Relaxed structures from a DFT study of interstitial H near the interface of amorphous ZrO2 on amorphous Al2O3

They can include metastable forms and reference structures, such as a clean host or a free molecule. Learned potentials proposed many of the starting structures, and made any amorphous part.

A periodic cell (Al52HO158Zr40, net moment 1 μB), relaxed in r2SCAN:
251
Lattice="11 0 0 0 11 0 0 0 23.5601" pbc="T T T"
O 0.729 4.51 0.149
Al 3.303 7.131 0.077
Zr 0.038 6.535 0.197
Zr 1.031 9.457 0.308
Zr 4.644 2.258 0.41
O 9.64 3.134 0.531
O 7.098 7.279 0.522
O 2.324 0.1 0.553
O 3.749 5.404 0.552
Zr 8.169 1.831 0.763
O 8.798 10.892 0.892
O 10.042 8.28 1.015
Zr 8.045 8.957 1.037
Zr 4.262 9.991 0.971
O 1.645 7.575 1.303
O 4.369 7.819 1.412
O 7.456 4.97 1.548
O 0.873 1.932 1.643
H 6.431 10.983 1.608
O 6.274 10.019 1.729
O 4.27 1.028 1.938
Zr 5.362 5.71 1.882
O 5.032 3.626 2.008
O 10.214 5.821 2.087
Zr 0.074 3.811 2.173
O 0.658 9.888 2.325
O 7.021 1.442 2.462
O 3.256 9.831 2.735
Zr 2.069 0.601 2.776
Zr 10.55 8.226 3.021
O 1.691 4.329 3.076
O 8.462 9.023 3.086
Zr 8.344 5.333 3.329
Zr 2.957 7.883 3.277
O 3.938 6.108 3.365
O 6.664 6.643 3.368
Zr 5.268 2.209 3.559
O 9.606 3.641 3.629
O 1.13 7.175 3.928
Zr 7.283 10.803 3.862
O 3.324 1.546 4.122
O 9.105 0.793 4.227
O 7.049 3.873 4.186
O 9.384 6.979 4.355
O 1.005 0.739 4.5
O 5.941 9.36 4.466
Zr 2.83 4.822 4.643
O 4.525 3.778 4.724
Zr 7.433 7.872 4.889
O 10.824 9.049 4.947
Zr 8.468 2.561 5.067
O 6.61 1.416 5.193
O 3.365 8.287 5.219
O 1.812 3.323 5.65
O 8.315 9.752 5.63
Zr 10.408 10.891 5.55
O 7.533 5.959 5.726
Zr 0.099 7.129 5.82
Zr 2.405 1.363 6.012
Zr 5.913 4.645 6.002
O 1.69 5.845 6.068
Zr 4.755 9.354 6.208
O 4.229 0.349 6.275
O 10.111 2.017 6.344
O 10.218 5.362 6.43
O 4.204 5.8 6.43
O 7.764 3.499 6.743
O 6.475 8.232 6.682
O 1.351 10.833 6.804
O 4.91 3.176 7.216
Zr 0.716 4.091 7.207
O 1.048 8.007 7.399
Zr 5.791 1.333 7.51
Zr 8.472 5.339 7.613
Zr 2.902 6.834 7.628
O 9.944 10.414 7.56
O 7.806 0.761 7.7
Zr 7.852 9.536 7.651
O 8.986 7.539 7.844
O 1.592 2.324 7.934
O 6.419 5.268 8.007
O 3.723 8.687 7.992
O 5.843 10.268 7.978
Zr 9.537 1.606 8.307
Zr 0.743 9.814 8.447
O 10.004 3.755 8.456
O 1.582 5.408 8.498
O 3.969 0.956 8.859
Zr 5.088 4.174 9.045
O 6.172 2.372 9.28
O 4.092 6.04 9.413
O 10.998 0.716 9.533
O 8.59 5.604 9.633
O 8.451 9.486 9.636
Zr 4.303 10.021 9.565
Zr 2.246 1.749 9.791
O 3.212 3.624 9.791
O 2.182 10.398 9.836
Zr 9.414 7.511 9.967
O 0.065 8.696 10.054
O 8.939 2.184 10.158
O 5.809 8.491 10.171
O 2.28 7.398 10.296
Zr 2.123 5.34 10.484
Zr 9.614 4.081 10.649
O 0.814 3.732 10.657
O 5.772 10.957 10.732
O 5.599 4.053 11.09
O 10.639 6.09 11.113
Zr 4.496 7.253 11.076
Zr 5.635 1.897 11.187
Zr 7.258 9.671 11.249
Zr 10.162 0.851 11.489
O 3.702 1.6 11.461
O 3.683 9.094 11.469
O 8.406 7.882 11.642
Zr 1.56 8.947 11.581
O 1.28 1.439 11.766
O 8.162 0.414 11.983
O 8.247 4.47 12.178
O 3.249 5.908 12.202
O 6.162 6.57 12.234
O 10.18 2.735 12.296
Al 6.523 4.839 12.309
O 10.927 10.1 12.313
Al 0.886 3.182 12.379
Al 2.73 1.226 12.925
Al 10.776 6.294 12.886
O 6.449 2.156 13.014
O 1.142 7.465 13.038
O 0.683 4.795 13.225
Al 7.53 7.371 13.16
O 6.947 9.128 13.221
O 2.103 10.47 13.405
Al 8.095 1.37 13.57
O 2.226 2.908 13.551
O 9.107 6.343 13.709
O 4.24 0.645 13.838
Al 2.75 6.593 13.808
O 9.803 0.748 13.872
O 6.62 4.646 14.074
O 3.549 8.195 14.149
Al 0.306 10.676 14.074
Al 8.408 4.577 14.157
Al 3.566 10.016 14.439
Al 5.597 1.539 14.46
O 8.647 2.846 14.489
O 4.376 5.875 14.663
O 7.014 0.489 14.771
Al 1.524 4.093 14.85
O 6.761 7.323 14.929
Al 6.84 9.72 14.885
O 0.852 1.206 15.072
Al 10.225 2.134 15.096
Al 4.898 7.542 15.194
Al 5.388 4.63 15.318
O 1.95 5.835 15.261
O 10.806 9.655 15.43
O 10.83 3.843 15.502
O 5.165 9.501 15.466
O 5.192 2.839 15.591
O 8.218 9.186 15.853
O 8.423 5.226 15.975
O 3.032 10.79 15.96
Al 8.194 7.317 16.093
Al 2.168 1.335 16.235
O 2.376 3.19 16.178
O 9.967 7.093 16.408
O 9.639 1.225 16.501
Al 10.239 5.201 16.618
Al 9.319 10.427 16.565
Al 0.036 8.468 16.722
O 4.283 7.355 16.856
Al 2.264 6.265 17
O 5.827 4.902 17.07
Al 4.316 10.308 17.18
O 5.265 0.745 17.43
Al 5.484 2.42 17.352
O 1.608 7.929 17.354
O 7.232 2.863 17.541
Al 7.614 4.678 17.497
O 0.71 5.517 17.553
Al 8.505 1.674 17.736
O 7.327 7.162 17.664
O 7.999 -0.001 17.804
O 2.441 1.544 17.945
O 10.322 9.705 17.859
Al 2.499 3.389 17.971
Al 5.586 7.627 17.997
O 9.567 4.383 18.109
O 3.169 5.175 18.089
O 5.51 9.351 18.196
O 2.952 10.075 18.405
O 4.377 3.159 18.603
Al 4.877 4.983 18.646
Al 2.096 8.669 18.889
Al 6.869 10.236 18.876
O 1.128 3.55 19.144
Al 0.115 5.057 19.225
O 7.586 5.138 19.231
O 9.154 2.054 19.298
O 5.281 6.595 19.363
Al 7.991 6.96 19.438
Al 2.632 0.505 19.455
Al 10.627 10.376 19.496
Al 8.777 3.841 19.744
O 9.72 6.853 19.667
O 7.644 8.839 19.658
O 0.811 0.629 19.755
O 0.653 8.986 19.873
O 6.653 0.418 20.248
O 1.087 6.227 20.207
O 3.019 7.904 20.155
Al 0.942 2.305 20.386
O 2.701 1.998 20.479
O 5.294 4.446 20.454
Al 3.934 3.208 20.579
Al 10.98 7.551 20.629
Al 8.234 1.278 20.652
O 10.201 4.232 20.74
O 9.4 10.791 20.663
O 3.7 10.635 20.771
O 7.713 3.041 20.914
Al 2.666 6.304 21.012
Al 5.691 6.092 21.166
O 7.245 6.957 21.165
Al 5.245 0.279 21.431
O 2.95 4.524 21.351
Al 7.22 8.699 21.362
Al 3.935 8.872 21.352
O 5.019 2.225 21.613
O 5.627 9.358 21.659
Al 6.341 3.474 21.819
O 4.3 6.96 21.941
O 0.437 2.444 22.101
O 0.086 8.062 22.338
O 8.422 1.187 22.404
Al 10.335 3.868 22.545
O 8.35 9.266 22.547
Al 9.385 10.724 22.514
O 6.355 5.085 22.586
O 1.95 6.349 22.684
O 9.406 5.522 22.932
O 3.058 8.918 23.014
O 0.085 10.996 22.994
Al 2.482 4.539 23.116
O 5.104 0.33 23.227
O 2.756 2.765 23.439
Al 1.262 1.517 23.459
O 6.587 2.73 23.483
Al 7.728 5.746 23.482

A periodic cell (Al52HO158Zr40, net moment 1 μB), relaxed in HSE06:
251
Lattice="11 0 0 0 11 0 0 0 23.5601" pbc="T T T"
O 0.73 4.516 0.135
Al 3.296 7.145 0.086
Zr 0.05 6.566 0.172
Zr 4.61 2.213 0.405
Zr 1.101 9.48 0.371
O 9.629 3.136 0.51
O 6.875 7.077 0.471
O 2.296 0.162 0.554
O 3.758 5.422 0.552
Zr 8.1 1.951 0.773
O 10.094 8.32 0.993
H 7.558 10.741 1.018
Zr 4.484 9.97 1.055
Zr 7.965 8.54 1.208
O 1.669 7.57 1.275
O 8.493 10.911 1.276
O 4.369 7.77 1.448
O 7.461 4.893 1.535
O 0.863 1.956 1.675
O 6.342 9.794 1.738
Zr 5.373 5.774 1.855
O 4.344 1.03 1.977
O 5 3.63 1.975
O 10.296 5.834 2.086
Zr 0.077 3.837 2.18
O 0.711 9.87 2.336
O 6.963 1.592 2.477
O 3.285 9.832 2.685
Zr 2.068 0.578 2.762
Zr 10.534 8.139 3.004
O 1.676 4.332 3.107
Zr 2.977 7.892 3.245
O 8.525 9.065 3.175
Zr 8.377 5.418 3.279
O 6.756 6.791 3.263
O 3.976 6.114 3.38
Zr 5.216 2.343 3.547
Zr 7.394 10.815 3.54
O 9.559 3.647 3.571
O 1.192 7.138 3.928
O 9.093 0.761 4.147
O 3.321 1.561 4.108
O 6.999 3.971 4.165
O 9.43 6.979 4.392
O 1 0.74 4.474
O 6.048 9.569 4.46
Zr 2.802 4.88 4.639
O 4.499 3.827 4.732
Zr 7.487 7.97 4.884
O 10.897 9.041 4.916
O 6.575 1.406 4.978
Zr 8.388 2.556 4.973
O 3.463 8.368 5.13
Zr 10.382 10.868 5.525
O 1.816 3.366 5.667
O 7.507 6.05 5.716
O 8.433 9.714 5.673
Zr 0.173 7.175 5.811
Zr 2.359 1.385 5.972
Zr 5.936 4.698 5.999
O 1.748 5.886 6.103
Zr 4.788 9.433 6.166
O 4.192 0.407 6.318
O 10.011 1.945 6.271
O 10.286 5.434 6.478
O 4.237 5.84 6.481
O 7.807 3.573 6.634
O 6.479 8.319 6.629
O 1.303 10.867 6.786
O 4.981 3.207 7.213
Zr 0.76 4.139 7.242
O 1.091 8.044 7.4
Zr 5.74 1.339 7.589
Zr 8.502 5.39 7.561
Zr 7.859 9.576 7.646
O 9.932 10.45 7.573
O 7.765 0.798 7.683
Zr 2.946 6.859 7.665
O 1.611 2.334 7.927
O 8.951 7.561 7.873
O 6.464 5.268 8.001
O 3.757 8.709 7.959
O 5.835 10.281 7.99
Zr 9.538 1.605 8.257
O 10.046 3.728 8.409
Zr 0.735 9.847 8.435
O 1.625 5.431 8.519
O 4.005 0.97 8.923
Zr 5.129 4.204 9.04
O 6.166 2.394 9.304
O 4.127 6.047 9.448
O 0.008 0.732 9.513
O 8.643 5.593 9.578
O 8.427 9.485 9.635
Zr 4.309 10.01 9.566
Zr 2.245 1.759 9.791
O 3.247 3.62 9.767
O 2.189 10.403 9.8
Zr 9.407 7.514 9.962
O 0.07 8.693 10.029
O 8.965 2.188 10.114
O 5.778 8.507 10.198
O 2.304 7.379 10.307
Zr 2.18 5.319 10.483
Zr 9.623 4.076 10.616
O 0.847 3.746 10.656
O 5.763 10.963 10.759
O 5.597 4.058 11.089
O 10.613 6.09 11.112
Zr 4.482 7.271 11.11
Zr 5.575 1.905 11.183
Zr 7.254 9.675 11.25
Zr 10.167 0.857 11.456
O 3.661 1.619 11.48
O 3.651 9.1 11.465
O 8.391 7.88 11.627
Zr 1.543 8.932 11.564
O 1.263 1.438 11.749
O 8.187 0.398 11.962
O 8.252 4.471 12.14
O 10.17 2.736 12.248
O 3.252 5.902 12.216
O 6.157 6.574 12.233
Al 6.536 4.846 12.288
O 10.932 10.105 12.291
Al 0.869 3.18 12.373
Al 2.698 1.215 12.935
Al 10.771 6.28 12.875
O 6.43 2.123 12.987
O 1.137 7.457 13.023
O 0.662 4.781 13.234
Al 7.533 7.366 13.155
O 6.958 9.119 13.218
O 2.087 10.466 13.41
Al 8.09 1.358 13.54
O 2.182 2.885 13.56
O 9.101 6.328 13.704
Al 2.749 6.583 13.82
O 4.212 0.649 13.854
O 9.803 0.753 13.856
O 6.628 4.65 14.049
Al 8.411 4.571 14.136
Al 0.288 10.668 14.064
O 3.546 8.187 14.159
Al 3.55 10.011 14.445
Al 5.592 1.525 14.454
O 8.641 2.838 14.457
O 7.013 0.476 14.746
O 4.378 5.879 14.686
Al 1.497 4.064 14.854
O 6.765 7.321 14.937
Al 6.839 9.709 14.88
O 0.823 1.179 15.097
Al 10.2 2.112 15.102
Al 4.899 7.546 15.21
Al 5.413 4.638 15.31
O 1.937 5.807 15.258
O 10.78 9.64 15.418
O 10.806 3.82 15.508
O 5.163 9.501 15.459
O 5.212 2.853 15.565
O 8.201 9.177 15.87
O 8.406 5.205 15.99
O 3.014 10.755 15.97
Al 8.183 7.306 16.113
Al 2.153 1.3 16.241
O 2.354 3.156 16.179
O 9.954 7.077 16.408
O 9.585 1.213 16.504
Al 10.203 5.168 16.622
Al 9.305 10.414 16.567
Al 0.024 8.455 16.708
O 4.333 7.38 16.876
Al 2.196 6.223 16.997
O 5.837 4.875 17.077
Al 4.335 10.291 17.173
Al 5.469 2.426 17.325
O 1.599 7.902 17.343
O 5.234 0.759 17.356
Al 7.62 4.643 17.529
O 7.217 2.834 17.582
O 0.664 5.489 17.558
O 7.348 7.147 17.708
Al 8.482 1.639 17.777
O 10.325 9.697 17.847
O 8.006 10.96 17.85
O 2.402 1.513 17.951
Al 2.48 3.355 17.966
Al 5.613 7.632 18.024
O 9.54 4.325 18.114
O 3.143 5.162 18.06
O 5.55 9.362 18.221
O 2.97 10.052 18.406
O 4.338 3.147 18.572
Al 4.845 4.974 18.614
Al 2.115 8.642 18.875
Al 6.918 10.184 18.949
O 1.118 3.532 19.15
Al 0.102 5.043 19.239
O 9.135 1.997 19.349
O 7.598 5.092 19.274
O 5.277 6.566 19.362
Al 2.627 0.479 19.456
Al 8.008 6.917 19.48
Al 10.635 10.346 19.483
O 9.743 6.788 19.671
O 7.679 8.798 19.747
O 0.802 0.6 19.781
Al 8.786 3.789 19.773
O 0.654 8.954 19.836
O 1.115 6.204 20.191
O 3.017 7.907 20.172
O 6.681 0.392 20.293
Al 0.939 2.285 20.393
O 5.293 4.4 20.406
O 2.69 1.98 20.471
Al 3.914 3.192 20.561
Al 0.005 7.521 20.609
Al 8.253 1.225 20.746
O 10.216 4.208 20.748
O 9.407 10.716 20.683
O 3.701 10.619 20.77
O 7.791 2.986 21.028
Al 2.683 6.301 21.017
Al 5.683 6.051 21.15
O 7.242 6.915 21.192
Al 5.239 0.248 21.437
O 2.966 4.518 21.355
Al 3.932 8.865 21.382
Al 7.214 8.649 21.452
O 5.004 2.191 21.577
O 5.628 9.343 21.663
Al 6.314 3.424 21.758
O 4.304 6.937 21.93
O 0.423 2.406 22.112
O 0.067 8.046 22.3
O 8.402 1.006 22.533
Al 10.356 3.873 22.55
O 6.343 5.004 22.524
Al 9.404 10.555 22.468
O 1.954 6.353 22.677
O 8.286 9.199 22.729
O 9.401 5.52 22.945
Al 2.495 4.553 23.121
O 3.123 8.928 23.058
O 10.982 10.944 23.128
O 5.095 0.325 23.223
Al 1.235 1.536 23.502
O 6.54 2.708 23.452
O 2.754 2.782 23.452
Al 7.7 5.616 23.455

A periodic cell (Al52HO158Zr40, net moment 1 μB), relaxed in HSE06:
251
Lattice="11 0 0 0 11 0 0 0 23.5601" pbc="T T T"
Al 3.302 7.131 0.095
O 0.738 4.506 0.173
Zr 0.042 6.527 0.219
Zr 1.033 9.45 0.317
Zr 4.65 2.228 0.406
O 9.646 3.119 0.548
O 7.156 7.307 0.482
O 2.32 0.09 0.571
O 3.762 5.404 0.567
Zr 8.173 1.825 0.748
O 8.802 10.901 0.872
O 10.048 8.272 1.037
Zr 8.057 8.971 1.024
Zr 4.26 9.985 0.99
O 1.652 7.583 1.297
O 4.361 7.813 1.438
O 7.431 4.991 1.54
H 6.435 10.976 1.625
O 0.893 1.933 1.659
O 6.276 10.01 1.704
O 4.27 1.01 1.94
Zr 5.338 5.663 1.919
O 5.026 3.602 2.01
O 10.208 5.779 2.074
Zr 0.084 3.811 2.186
O 0.647 9.908 2.319
O 7.014 1.424 2.439
O 3.235 9.816 2.736
Zr 2.07 0.593 2.779
Zr 10.536 8.293 3.041
O 1.672 4.325 3.128
O 8.461 9.047 3.081
Zr 8.355 5.344 3.299
Zr 2.966 7.873 3.283
O 3.925 6.085 3.379
O 6.676 6.641 3.367
Zr 5.271 2.181 3.558
O 9.607 3.651 3.626
O 1.119 7.24 3.912
Zr 7.292 10.818 3.872
O 3.323 1.532 4.125
O 9.107 0.806 4.222
O 7.077 3.899 4.18
O 9.385 6.988 4.336
O 1.01 0.726 4.503
O 5.956 9.377 4.469
O 4.562 3.758 4.727
Zr 2.86 4.779 4.665
Zr 7.437 7.881 4.872
O 10.801 9.064 4.967
Zr 8.473 2.575 5.051
O 6.625 1.438 5.163
O 3.407 8.279 5.211
O 8.31 9.771 5.627
Zr 10.393 10.912 5.558
O 1.836 3.314 5.689
O 7.527 5.992 5.741
Zr 0.129 7.141 5.799
Zr 2.394 1.345 6.003
Zr 5.95 4.63 6.004
O 1.715 5.858 6.032
Zr 4.774 9.36 6.209
O 4.221 0.35 6.299
O 10.088 1.991 6.343
O 4.215 5.763 6.436
O 10.258 5.4 6.462
O 7.809 3.545 6.709
O 6.489 8.255 6.663
O 1.323 10.845 6.809
O 4.968 3.174 7.224
Zr 0.735 4.099 7.229
O 1.07 8.012 7.374
Zr 5.774 1.318 7.56
Zr 8.488 5.374 7.592
Zr 2.925 6.83 7.588
Zr 7.856 9.542 7.644
O 9.927 10.419 7.558
O 7.79 0.774 7.722
O 1.596 2.318 7.949
O 8.967 7.554 7.86
O 6.442 5.256 8.003
O 3.752 8.664 7.979
O 5.843 10.255 7.982
Zr 9.536 1.605 8.31
O 10.037 3.745 8.446
Zr 0.722 9.814 8.441
O 1.632 5.409 8.473
O 3.989 0.943 8.888
Zr 5.119 4.18 9.044
O 6.163 2.369 9.299
O 4.113 6.033 9.432
O 10.979 0.695 9.528
O 8.615 5.603 9.603
O 8.42 9.47 9.631
Zr 4.305 9.999 9.567
Zr 2.265 1.741 9.786
O 3.242 3.607 9.767
O 2.18 10.385 9.799
Zr 9.395 7.514 9.973
O 0.062 8.681 10.036
O 8.966 2.198 10.149
O 5.782 8.5 10.193
O 2.284 7.375 10.31
Zr 2.183 5.328 10.456
Zr 9.628 4.097 10.642
O 0.838 3.781 10.664
O 5.758 10.956 10.744
O 5.606 4.046 11.087
O 10.588 6.103 11.128
Zr 4.483 7.258 11.09
Zr 5.605 1.896 11.19
Zr 7.251 9.678 11.249
Zr 10.17 0.869 11.484
O 3.686 1.609 11.47
O 3.654 9.091 11.454
O 8.384 7.891 11.634
Zr 1.546 8.932 11.565
O 1.279 1.458 11.74
O 8.178 0.406 11.966
O 8.25 4.477 12.159
O 3.247 5.901 12.202
O 6.152 6.569 12.225
O 10.188 2.754 12.267
Al 6.53 4.842 12.296
O 10.941 10.114 12.294
Al 0.887 3.204 12.374
Al 2.712 1.23 12.929
Al 10.768 6.294 12.888
O 6.439 2.137 12.999
O 1.136 7.467 13.026
O 0.668 4.8 13.246
Al 7.519 7.372 13.153
O 6.942 9.129 13.211
O 2.096 10.481 13.406
Al 8.091 1.365 13.552
O 2.201 2.905 13.557
O 9.095 6.347 13.709
O 4.223 0.657 13.848
O 9.813 0.765 13.844
Al 2.745 6.589 13.81
Al 8.408 4.582 14.144
O 6.622 4.653 14.059
O 3.54 8.197 14.148
Al 0.302 10.679 14.068
Al 3.555 10.022 14.443
Al 5.595 1.535 14.458
O 8.647 2.848 14.461
O 4.376 5.885 14.663
O 7.013 0.482 14.752
Al 1.505 4.088 14.86
O 6.757 7.335 14.925
Al 6.835 9.712 14.877
O 0.837 1.2 15.085
Al 10.215 2.133 15.09
Al 4.889 7.552 15.196
Al 5.395 4.641 15.309
O 1.947 5.83 15.265
O 10.791 9.656 15.422
O 10.815 3.839 15.514
O 5.157 9.507 15.453
O 5.198 2.853 15.572
O 8.209 9.186 15.853
O 8.417 5.226 15.976
O 3.019 10.783 15.966
Al 8.19 7.316 16.09
Al 2.159 1.331 16.239
O 2.362 3.183 16.184
O 9.961 7.096 16.408
O 9.602 1.221 16.481
Al 10.223 5.199 16.626
Al 9.309 10.426 16.563
Al 0.028 8.474 16.718
O 4.301 7.367 16.858
Al 2.233 6.255 17.004
O 5.821 4.897 17.067
Al 4.314 10.315 17.178
Al 5.474 2.438 17.335
O 5.247 0.765 17.391
O 1.598 7.926 17.359
O 7.224 2.867 17.537
Al 7.606 4.682 17.501
O 0.689 5.516 17.564
Al 8.485 1.67 17.729
O 7.331 7.156 17.667
O 7.994 10.993 17.811
O 2.427 1.539 17.948
O 10.328 9.718 17.853
Al 2.493 3.382 17.975
Al 5.596 7.635 17.999
O 9.556 4.384 18.116
O 3.155 5.176 18.08
O 5.519 9.364 18.189
O 2.953 10.069 18.41
O 4.366 3.166 18.593
Al 4.861 4.99 18.636
Al 2.091 8.665 18.895
Al 6.88 10.223 18.89
O 1.126 3.553 19.154
Al 0.104 5.054 19.241
O 7.581 5.134 19.235
O 9.142 2.048 19.286
O 5.276 6.596 19.358
Al 7.994 6.948 19.444
Al 2.627 0.502 19.455
Al 10.628 10.378 19.495
Al 8.769 3.83 19.742
O 9.721 6.834 19.691
O 7.648 8.826 19.664
O 0.812 0.628 19.769
O 0.639 8.977 19.871
O 1.083 6.216 20.228
O 3.001 7.904 20.173
O 6.651 0.406 20.257
Al 0.947 2.308 20.396
O 5.279 4.447 20.448
O 2.705 1.998 20.472
Al 8.231 1.275 20.645
Al 3.929 3.212 20.584
Al 10.981 7.543 20.645
O 9.399 10.794 20.656
O 10.193 4.202 20.75
O 3.693 10.628 20.773
O 7.689 3.026 20.891
Al 2.662 6.301 21.034
Al 5.688 6.087 21.16
O 7.239 6.955 21.162
Al 5.235 0.264 21.429
O 2.949 4.521 21.368
Al 7.22 8.694 21.368
Al 3.931 8.867 21.361
O 5.011 2.225 21.62
O 5.624 9.353 21.647
Al 6.336 3.467 21.816
O 4.296 6.955 21.944
O 0.458 2.445 22.118
O 8.454 1.212 22.394
O 0.094 8.046 22.358
O 8.35 9.287 22.541
Al 9.396 10.736 22.506
Al 10.343 3.859 22.562
O 6.369 5.078 22.569
O 1.953 6.337 22.707
O 9.42 5.512 22.943
O 3.069 8.918 23.031
O 0.097 10.983 22.996
Al 2.49 4.534 23.13
O 5.073 0.315 23.222
Al 1.269 1.514 23.476
O 6.581 2.712 23.479
O 2.775 2.762 23.456
Al 7.732 5.752 23.471
